PBEsol run on BaSrZrTiO6 [Pmmm] (remark: doubtful: the cell and its end members may not have kept one structure) finished: mixing energy relative to Ba2ZrTiO6 and Sr2ZrTiO6 in the P4/mmm structure = 2.571 meV atom⁻¹